Computed values

Compound & Symmetry & System & Method & Remark & Line resistivity at 295 K (5 nm CD, aspect ratio 1) [μΩ·cm] & Line resistivity at 295 K (10 nm CD, aspect ratio 1) [μΩ·cm] & Line resistivity at 295 K (20 nm CD, aspect ratio 1) [μΩ·cm] \\
\hline
cubic YSn3 & - & (111) single crystal, in-plane transport perpendicular to [10-1], fully diffuse surface scattering (p = 0) & r2SCAN + a Boltzmann size-effect model & not checked against measurements; its bulk resistivity comes from a calculation that missed its lab check; the phonons aren't converged & 44.7 & 36.0 & 31.8 \\
LiCu2Ge & Fm-3m & (110) top surface, current in that plane and perpendicular to [1-10], single crystal with fully diffuse surfaces & r2SCAN + a Boltzmann size-effect model & not checked against measurements; its bulk resistivity comes from a calculation that missed its lab check & 27.4 & 17.4 & 12.2 \\
SrPd5 & P6/mmm & (10-11) single crystal, in-plane transport perpendicular to [-12-10], fully diffuse surface scattering (p = 0) & r2SCAN + a Boltzmann size-effect model & not checked against measurements; its bulk resistivity comes from a calculation that missed its lab check & 44.0 & 31.7 & 25.6 \\
D022 Al3V & I4/mmm & (001) top surface, current in that plane and perpendicular to [100], single crystal with fully diffuse surfaces, D022 structure & r2SCAN + a Boltzmann size-effect model & not checked against measurements; its bulk resistivity comes from a calculation that missed its lab check & 293 & 173 & 110 \\